Calculated properties

- C2 Ga1 Ge1 Mo4(11-20) surface [P-6m2, no. 187], 7.7 Å slab: HISS (remark: doubtful: it includes the strain energy of another functional's geometry) surface energy per unit area 2.31 J m⁻²
- In1 Mg1 Pt2(100) surface [I4/mmm, no. 139], 4.2 Å slab: PET-OMat-S (machine-learned potential) surface energy per unit area 1.04 J m⁻²
- ordered Ti2Ga0.5Al0.5N(11-20) surface [P-6m2, no. 187], 7.4 Å slab: r²SCAN+D3(BJ)-ATM+SOC (remark: doubtful: it includes the strain energy of another functional's geometry) surface energy per unit area 2.57 J m⁻²
- Al4 Ir1 Ni2 Ru1(11-20) surface [R-3m, no. 166], 10.4 Å slab: r2SCAN surface energy per unit area 1.81 J m⁻²
- Co4 Ni1 Pd2 Pt3(110) surface [P4/mmm, no. 123], 3.8 Å slab: PBEsol surface energy per unit area 2.35 J m⁻²
- WRhPt [Imm2], (110) surface, 8.9 Å film: HSE12s (remark: doubtful: it includes the strain energy of another functional's geometry) surface energy per unit area 2.60 J m⁻²
- Al3 Ru2 Zn1(101) surface [P4/mmm, no. 123], 11.7 Å slab: PET-MAD-S 1.6 (machine-learned potential) surface energy per unit area 2.47 J m⁻²
- Ca2 Cu4 Ga2 La1(110) surface [C2/m, no. 12], 7.8 Å slab: vdW-DF-C09 (remark: doubtful: it includes the strain energy of another functional's geometry) surface energy per unit area 1.42 J m⁻²